Computed values

Q: What does r²SCAN give for W3Ti2Ta (space group No. 123)?
A: The ρλ product along [001] is 6.244 10⁻¹⁶ Ω m².

Q: What does r²SCAN give for SnPdBaSi2 (space group No. 107)?
A: The ρλ product along [001] is 25.16 10⁻¹⁶ Ω m².

Q: What does GGA-PBEsol give for IrSrGe3 (space group No. 107)?
A: The ρλ product along [001] is 14.45 10⁻¹⁶ Ω m².

Task: estimate the r²SCAN result for Al2ZnPtBa (space group No. 107).
Answer: ρλ product along [001] 19.74 10⁻¹⁶ Ω m²

Q: What does GGA-PBEsol give for GeSiC (space group No. 156) (at 1.5 GPa)?
A: The ρλ product along [001] is 19.06 10⁻¹⁶ Ω m².

Task: estimate the r²SCAN result for Co2YGe2 (space group No. 139).
Answer: ρλ product along [001] 10.34 10⁻¹⁶ Ω m²

Task: estimate the r²SCAN result for ScNb2Ru3 (space group P4/mmm) (on the lattice of YNb2Ru3).
Answer: ρλ product along [001] 8.675 10⁻¹⁶ Ω m²

Task: estimate the r²SCAN result for Ni2Rh2AsP (space group No. 99).
Answer: ρλ product along [001] 37.25 10⁻¹⁶ Ω m²

Q: What does r²SCAN give for Pt2MgSrSi2 (space group No. 164)?
A: The ρλ product along [001] is 95.95 10⁻¹⁶ Ω m².

Q: What does r²SCAN give for Y2CuS3 (space group No. 164) (remark: doubtful)?
A: The ρλ product along [001] is 283.4 10⁻¹⁶ Ω m².

Q: What does GGA-PBEsol give for CuZrBa (space group No. 129)?
A: The ρλ product along [001] is 23.99 10⁻¹⁶ Ω m², the Poisson's ratio νH in the Hill approximation is 0.306, the longitudinal wave speed cL in a polycrystal is 3.199 km s⁻¹, the transverse wave speed cT in a polycrystalline solid is 1.690 km s⁻¹ and the Debye temperature from elastic wave velocities is 189.3 K.

Q: What does GGA-PBEsol give for NbScAs (space group No. 129)?
A: The ρλ product along [001] is 30.76 10⁻¹⁶ Ω m².

Task: estimate the GGA-PBEsol result for Zr3Mg (space group No. 139).
Answer: ρλ product along [001] 29.93 10⁻¹⁶ Ω m²

Q: What does GGA-PBEsol give for Cu2LaCaAs2 (space group No. 164)?
A: The ρλ product along [001] is 81.06 10⁻¹⁶ Ω m², the Poisson's ratio νH in the Hill approximation is 0.239, the longitudinal wave speed cL in a polycrystal is 4.858 km s⁻¹, the transverse wave speed cT in a polycrystalline solid is 2.845 km s⁻¹ and the Debye temperature from elastic wave velocities is 345.6 K.

Q: What does GGA-PBEsol give for SrPt2SiAl (space group I-4m2)?
A: The ρλ product along [001] is 29.29 10⁻¹⁶ Ω m².

Task: estimate the GGA-PBEsol result for WZr2C2 (space group No. 160) (on the lattice of Ti2WC2).
Answer: ρλ product along [001] 19.23 10⁻¹⁶ Ω m²

Task: estimate the r²SCAN result for BaNbCuAs2 (space group I-4m2).
Answer: ρλ product along [001] 51.67 10⁻¹⁶ Ω m²

Task: estimate the r²SCAN result for NiLaN (space group No. 131).
Answer: ρλ product along [001] 36.17 10⁻¹⁶ Ω m²

Q: What does r²SCAN give for MgHfZrZn (space group P4mm)?
A: The ρλ product along [001] is 15.01 10⁻¹⁶ Ω m².

Q: What does r²SCAN give for Pt2KAs2 (space group No. 139)?
A: The ρλ product along [001] is 203.4 10⁻¹⁶ Ω m².

Q: What does GGA-PBEsol give for Nb2P3 (space group No. 187) (remark: doubtful)?
A: The ρλ product along [001] is 23.90 10⁻¹⁶ Ω m².

Q: What does r²SCAN give for BaLaAu2As2 (space group P-3m1) (remark: doubtful)?
A: The ρλ product along [001] is 628.0 10⁻¹⁶ Ω m².

Task: estimate the r²SCAN result for NiNbGe (space group No. 129) (on the lattice of ZrNiGe).
Answer: ρλ product along [001] 16.57 10⁻¹⁶ Ω m²

Q: What does r²SCAN give for Au2SbTe (space group No. 187)?
A: The ρλ product along [001] is 9.610 10⁻¹⁶ Ω m².

Task: estimate the r²SCAN result for Mo2ZrCN2 (space group No. 107).
Answer: ρλ product along [001] 153.7 10⁻¹⁶ Ω m²

Q: What does r²SCAN give for AlGa3Ca (space group No. 107) (on the lattice of BaGa3Al)?
A: The ρλ product along [001] is 27.58 10⁻¹⁶ Ω m².

Task: estimate the GGA-PBEsol result for NbZrSi2As2 (space group No. 99) (on the lattice of TiNbSi2As2).
Answer: ρλ product along [001] 43.69 10⁻¹⁶ Ω m²

Task: estimate the GGA-PBEsol result for PtCaSi3 (space group No. 107).
Answer: ρλ product along [001] 19.11 10⁻¹⁶ Ω m²

Task: estimate the GGA-PBEsol result for CuPt2 (space group No. 194).
Answer: ρλ product along [001] 7.229 10⁻¹⁶ Ω m²

Q: What does r²SCAN give for CuTiZr4 (space group No. 123)?
A: The ρλ product along [001] is 18.94 10⁻¹⁶ Ω m².

Task: estimate the r²SCAN result for Cu2Au2La (space group No. 139).
Answer: ρλ product along [001] 14.12 10⁻¹⁶ Ω m²

Task: estimate the r²SCAN result for LaHfPd2Ga2 (space group P-3m1).
Answer: ρλ product along [001] 17.48 10⁻¹⁶ Ω m²